## amorphous In-Ga-Zn oxide (In:Ga:Zn = 1:4:1), O atom (bonded to 3 Ga; 3.36 Å from the defect) at an O vacancy with one H 2.0 Å away (charge -1; as H on metal; the missing O was bonded to 1 In and 2 Ga; the metals nearest to the vacant site are Ga at 1.5 Å, In at 1.6 Å, Ga at 2.3 Å, Ga at 3.3 Å and Zn at 3.6 Å)
LAK on r2SCAN geometries results
remark: such values missed their lab check; a learned potential made the glass; metals trap two of the electrons, and in HSE06 such forms are almost never as stable as charge +1
oxygen-17 quadrupolar coupling C_Q: 5.21 MHz

## B3-type AlN with cation-site occupancies of 12.5% B and 12.5% Gd, stress-free, one quasi-random Al36B6Gd6N48 cell
LDA results
remark: not checked against measurements
cell length a: 4.385 Å

## reaction Ni(iPr-dad)2(g) + 2 SiH2Cl2(g) → NiSi2(s) + 2 iPr-dad(g) + 4 HCl(g), iPr-dad: 1,4-diisopropyl-1,4-diazabutadiene
ωB97M-V with measured sublimation enthalpies and rev-vdW-DF2's formation energy of the solid results
remark: this method missed its lab check
ΔH_rxn(298 K): 1.98 eV

## TiB2 (P6/mmm), Ge solute, rich limits set by the pure elements or spontaneous vacancies, ignoring other compounds
r²SCAN results
remark: this method missed its lab check; may not be converged with the cell's size; this route is in doubt
Ti-rich equilibrium activation enthalpy of diffusion via V_Ti, with its most stable site as the zero of energy: 13.95 eV
B-rich equilibrium activation enthalpy of diffusion via V_Ti, with its most stable site as the zero of energy: 5.82 eV

## rutile SnO2 (P42/mnm), In on Sn's site next to In on Sn's site, charge -1, spin 1/2, about Cs symmetry, nucleus: O with 1 Sn at 2.12 Å and 2 In at 2.21 to 2.25 Å, with the most spin
r2SCAN on HSE06 geometries results
remark: in a test radical the isotropic part was over 25% off the all-electron value
¹⁷O A_iso: -83.5 MHz
axial component of the ¹⁷O hyperfine tensor, (A∥ − A_iso)/2: -108 MHz

## α-Al2O3, nitrogen–zinc defect pair (N_O–Zn_Al), charge +1, spin 1/2, about C1 symmetry, nucleus: Al with 5 O at 1.85 to 1.96 Å and 1 N at 1.94 Å, 1.94 Å from the atom with the most spin
HSE results
remark: this charge is never the stable one
²⁷Al C_Q: -4.70 MHz
η_EFG: 0.85
net unpaired spin inside the atomic Voronoi polyhedron: 0.001 electrons
s-orbital spin population in the atom's PAW sphere: -0.002 electrons
atomic p spin population ρ_p (PAW sphere): -0.002 electrons
d contribution to the site's PAW-sphere spin magnetisation: 0.002 electrons

## a-InGaZnO4 cooled at a rate of 3 × 10¹² K/s, O atom (bonded to 2 Ga and 1 Zn at 1.84 to 1.93 Å), defect-free, quenched sample 6
LAK on r2SCAN geometries results
remark: such values missed their lab check; a learned potential made the glass
oxygen-17 quadrupolar coupling C_Q: 4.76 MHz

## amorphous HfO2 on amorphous Al2O3, O atom (bonded to 2 Al at 1.78 to 1.79 Å and 1 Hf at 2.04 Å; 3.3 Å from the defect's centre; 1.0 Å into the amorphous Al2O3 from the interface) at interstitial H (charge +1; 0.6 Å into the amorphous HfO2 from the interface) in a stack
HSE06 ΔSCF results
remark: atoms' shifts narrowly missed their lab check; one small model of the interface; includes a wider rearrangement of the stack
O 1s binding energy shift relative to the average inside the defect-free amorphous Al2O3: 0.86 eV

## amorphous 5:1:6 indium-gallium-zinc oxide, Ga atom (bonded to 4 O at 1.81 to 1.89 Å), defect-free, quenched sample 7
r2SCAN with semicore states results
remark: such values missed their lab check; a learned potential made the glass
⁷¹Ga quadrupole coupling constant (C_Q): -18.1 MHz

## HfZrO4 (Pc), gallium–vacancy defect pair (Ga_Hf–V_O), polar orthorhombic phase, Hf and Zr in alternate (001) planes, charge 0, spin 1/2, on the O site with 2 Hf and 1 Zr at a mean 2.11 Å, about C1 symmetry, nucleus: O with 1 Hf at 2.03 Å, 1 Ga at 2.05 Å and 1 Zr at 2.15 Å, 2.05 Å from the atom with the most spin
DD-PBE0 on HSE06 geometries results
remark: this charge is never the stable one
¹⁷O A_iso: -76.0 MHz
axial component of the ¹⁷O hyperfine tensor, (A∥ − A_iso)/2: -12.3 MHz
¹⁷O quadrupolar coupling constant C_Q: -2.55 MHz
net unpaired spin inside the atomic Voronoi polyhedron: 0.094 electrons

## adsorbate-free Ru(0001), band of the antisymmetric C-H stretch of CH2 bonded to C and three Ru (one mode per cell) at the reacting site after the step ZnEt* → Zn* + Et* (earlier: ZnEt2 dissociates at its bond to Et), 1.0 nm² cell
rev-vdW-DF2 results
remark: such values missed their lab check in r2SCAN+rVV10; the product may have lower forms
ω_harm: 2324 cm-1

## As vacancy near the interface of pseudomorphic Al0.25Ga0.75As on GaAs(001), 6.4 Å into the GaAs from interface 1, at a site bonded to 4 Ga
HSE results
remark: one site in one model; a metastable level; the defect moves or rebonds away from this site; not converged with the cell's size; this method missed its lab check; includes rebonding
optical (vertical) defect level for charge -1 → -2, referenced to the valence band edge of GaAs: 1.62 eV
reorganization energy in the final charge state, q = -1 → -2: 0.43 eV
optical (vertical) defect level for charge -2 → -1, referenced to the valence band edge of GaAs: 0.39 eV
reorganization energy in the final charge state, q = -2 → -1: 0.79 eV
configuration-coordinate difference ΔQ between the -1 and -2 charge states: 19.0 amu^½ Å